Simulation summary

When Pb4CdSeTe4 (R3m, No. 160) is calculated with revTPSS, the formation energy from the elements is -0.39 eV per atom.